compound  space group  system  theory  remark  result  measured
ScNbAs  P4/nmm  Sn substituting for Nb, 1 in 8  r²SCAN+SOC  -  near-Fermi-level density of states (DOS, window half-width ≈ 0.4 eV) 0.589 states/eV per atom  -
(110) tetragonal Pd3CoFe2 surface  P4/mmm  t_film = 3.7 Å  BLYP+SOC  -  WF 4.4 eV  -
Cu3Au2Sn  C2  -  vdW-DF3-opt2  -  near-Fermi-level density of states (DOS, window half-width ≈ 0.4 eV) 0.278 states/eV per atom  -
(001) tetragonal CuTa surface  P4/nmm  t_film = 15.1 Å  vdW-DF3-opt1  doubtful: it includes the strain energy of another functional's geometry  γ_surf 3.4 J m⁻²  -
triclinic Al2Ga4PAs5  P1  neutral antisite As on the Al sublattice (site 1 of 2), 24-atom supercell, referenced to the pure elements  DFT-PBEsol  -  ΔEf 2.3 eV  -
orthorhombic AgPS  Pnma  -  SevenNet-0 (machine-learned potential)  -  Voigt–Reuss–Hill shear modulus 7.85 GPa; VRH Young's modulus 21.93 GPa; Poisson's ratio (Voigt–Reuss–Hill average) 0.397; aggregate compressional wave velocity VP 3.263 km s⁻¹; aggregate shear-wave velocity VS 1.347 km s⁻¹; θD from the mean sound velocity 162.3 K  -
orthorhombic Y3GeC  Cmcm  -  DFT-PBEsol  -  near-Fermi-level density of states (DOS, window half-width ≈ 0.4 eV) 0.763 states/eV per atom; Voigt–Reuss–Hill shear modulus 48.83 GPa; VRH Young's modulus 122.0 GPa; Poisson's ratio (Voigt–Reuss–Hill average) 0.249; aggregate compressional wave velocity VP 5.183 km s⁻¹; aggregate shear-wave velocity VS 2.994 km s⁻¹  -
L12 Ni3Mn  -  -  r²SCAN+rVV10  -  near-Fermi-level density of states (DOS, window half-width ≈ 0.4 eV) 0.647 states/eV per atom; spin polarisation of the electronic states near the Fermi level -25.21 %; max. atomic spin moment ms 3.617 μ_B  ordered moment 3.2 μB (for Mn, ordered alloy)
Ag4Hg2SiGeS8  Pm  -  DFT-PBEsol  -  enthalpy of formation -0.3 eV atom⁻¹  -
(110) orthorhombic AuPd4W surface  Pmmm  t_film = 4.5 Å  DFT-r2SCAN  doubtful: the average over energy may be far from the value at the Fermi level itself, and can even change the other way  near-Fermi-level density of states (DOS, window half-width ≈ 0.2 eV) 0.581 states/eV per atom  -
(101) tetragonal AuZr4Ge surface  P4/mcc  t_film = 8.4 Å  DFT-HSE06  -  computed E_gap 0.0 eV  -
trigonal MoWSe2Te2  P3m1  -  r²SCAN+D3(BJ)  -  lattice parameter a 3.412 Å; lattice parameter c 27.21 Å  -
BeZnCd4Te6  Cm  -  GLLB-SC  -  electron band mass 0.11 m_0  -
monoclinic AuSnNb4C2  C2/m  -  DFT-r2SCAN  -  average bond length from Au to its 12 closest atoms 3.076 Å; average bond length from Sn to its 12 closest atoms 3.084 Å  -
(0001) rhombohedral Pt3RhSb8 surface  R-3  t_film = 3.7 Å  SOGGA  -  γ_surf 0.8 J m⁻²  -
chalcopyrite ZnGeP2  -  Cr atom occupying a Zn lattice site, site fraction 1/8  MACE-MPA-0 (machine-learned potential)  -  substitution energy 1.0 eV  -
tetragonal GaZn4Au3La2  P-4m2  neutral Au vacancy (4-fold site), 30-atom supercell, referenced to the pure elements  r²SCAN+SOC  doubtful: it includes the strain energy of another functional's geometry  ΔEf 1.4 eV  -
hexagonal Ga3Zr5  P63/mcm  Ti atom occupying a Zr lattice site (8-fold site), site fraction 1/20  DFT-PBEsol  -  near-Fermi-level density of states (DOS, window half-width ≈ 0.4 eV) 0.987 states/eV per atom  -
tetragonal NbTa2Ge2  P4/mbm  -  DFT-HSE06  -  computed E_gap 0.0 eV  -
(100) tetragonal GaCo3 surface  I4/mmm  t_film = 3.6 Å  DFT-PBEsol  -  γ_surf 2.3 J m⁻²  -
trigonal In3P2Sb  P3m1  neutral P self-interstitial, simulation box of 48 atoms  B1WC  doubtful  net spin magnetization integrated over the cell 0.001 μ_B; max. atomic spin moment ms 0.001 μ_B  -
CoFeSrSi2  -  (100)-oriented film, around 12 angstroms thick, outermost strontium swapped out for calcium  DFT-PBEsol  -  WF 4.3 eV  -
trigonal ZnPbSeTe  P3m1  freestanding sheet, 2L  r²SCAN+D3(BJ)  -  cleavage energy Ecl 0.3 J m⁻²  -
orthorhombic SnNi2LuLa  Cmmm  -  DFT-r2SCAN  -  average bond length from Lu to its 6 closest atoms 2.848 Å  -